Calculated properties

We ran rVV10 on Cd substituting for Sn in 4H-SnS2 (space group P63mc) (1 in 18) and found that its net μ_spin per cell is 2 μ_B and its largest atomic spin magnetic moment is 0.188 μ_B. We ran r²SCAN+SOC on the (110) facet of Nb5Te4 (space group #87) (thickness t = 21.8 Å) (remark: doubtful: it includes the strain energy of another functional's geometry) and found that its γ_surf is 0.37 J/m^2. We ran PBEsol on I4K2Te (space group #139) and found that its C33 is 14.46 GPa, its C44 is 3.09 GPa, its Poisson's ratio (Voigt–Reuss–Hill average) is 0.283, its polycrystalline longitudinal sound velocity is 2.005 km/s, its S-wave velocity of the polycrystalline material is 1.103 km/s and its Debye temperature from elastic constants is 104.5 K. We ran r2SCAN on the (110) surface of MoCu4 (space group I4/mmm) (3.6 Å film) and found that its work function φ is 4.54 eV. We ran r2SCAN on Y4AgAl3 (space group P4/mmm) and found that its cell parameter a is 3.588 Å, its unit cell dimension c is 14.67 Å, its volumetric mass density is 4.789 g/cm³, its nearest-neighbor distance averaged over all atoms is 3.125 Å and its minimum distance between any two atoms is 3.122 Å. When the (100) facet of Au2CoZn5 (space group #139) (thickness t = 5.9 Å) is calculated with HSE06 (remark: doubtful: it includes the strain energy of another functional's geometry), the γ_surf is 1.13 J/m^2. When the (100) surface of LaScTiIr2 (space group I-4m2) (6.4 Å film) is calculated with r2SCAN, the γ_surf is 1.51 J/m^2. We ran MACE-MPA-0 (machine-learned potential) on Cd3S2Te (space group #44) and found that its cell volume per atom is 29.3 Å3/atom. When BiIrO4 (space group #2) is calculated with r2SCAN, the cell parameter a is 4.813 Å, the lattice constant b is 5.327 Å and the unit cell dimension c is 6.469 Å. When a (010) surface slab of AgPd5 (thickness ~12 Å, Pt replacing the outermost Pd atoms) is calculated with r2SCAN, the D(E) averaged from about 0.2 eV below to about 0.2 eV above E_F is 1.379 states/eV per atom. We ran v2-sregTM on infinite-layer CuO2Sr and found that its D(E) averaged from about 0.4 eV below to about 0.4 eV above E_F is 0.181 states/eV per atom. When the (001) facet of PdSnZr (space group #62) (thickness t = 11.8 Å) is calculated with HSE12s, the D(E) averaged from about 0.2 eV below to about 0.2 eV above E_F is 0.615 states/eV per atom. When the (0001) facet of FeRh4Si2 (space group #166) (thickness t = 19.9 Å) is calculated with SOGGA, the D(E) averaged from about 0.2 eV below to about 0.2 eV above E_F is 0.589 states/eV per atom, the spin polarization near E_F is -21.59 % and the largest atomic spin magnetic moment is 3.066 μ_B. We ran HSE06 on the (11-20) surface of Y4ZnC2Bi (space group P-6m2) (3.6 Å film) and found that its work function φ is 2.34 eV. We ran r2SCAN on the (110) facet of ordered Hf0.8Zr0.2Fe (space group #123) (thickness t = 8.8 Å) and found that its D(E) averaged from about 0.2 eV below to about 0.2 eV above E_F is 0.723 states/eV per atom, its spin polarization near E_F is -46.30 % and its largest atomic spin magnetic moment is 2.046 μ_B. When substitutional Zn on the Zr site in dizirconium silicide (Zr2Si) (space group #140) (1/16 substitution) is calculated with HSEsol, the D(E) averaged from about 0.4 eV below to about 0.4 eV above E_F is 0.469 states/eV per atom. We ran PBEsol on Zn substituting for Ga in Au5Ga2Ge2 (space group C2/m) (1 in 6) and found that its substitution energy is 0.08 eV. When Ti substituting for Mo in Mo4AlS8 (space group F-43m) (1 in 8) is calculated with PBEsol, the D(E) averaged from about 0.4 eV below to about 0.4 eV above E_F is 0.481 states/eV per atom, the spin polarization near E_F is 2.91 %, the net μ_spin per cell is 0.774 μ_B and the largest atomic spin magnetic moment is 0.212 μ_B. When substitutional Fe on the Ru site in La4MgRu (space group #216) (1/4 substitution) is calculated with PBEsol, the substitution energy is 0.97 eV. We ran r2SCAN on the (110) surface of Ti2MoAl (space group P4/mmm) (9.1 Å film) and found that its D(E) averaged from about 0.2 eV below to about 0.2 eV above E_F is 0.994 states/eV per atom. When Mg4Ag6InHg (space group P2/m) is calculated with GAM, the D(E) averaged from about 0.4 eV below to about 0.4 eV above E_F is 0.267 states/eV per atom. When AuMgPdZn5 (space group #12) is calculated with HSE06, the cell volume per atom is 15.9 Å3/atom. We ran optB86b-vdW on the (001) facet of MgO4Ru (space group #13) (thickness t = 5.0 Å) and found that its D(E) averaged from about 0.2 eV below to about 0.2 eV above E_F is 0.616 states/eV per atom. When In7Mg2 (space group #162) is calculated with PET-OMat-S (machine-learned potential), the lowest zone-center optical phonon frequency (negative if imaginary) is 39.72 1/cm.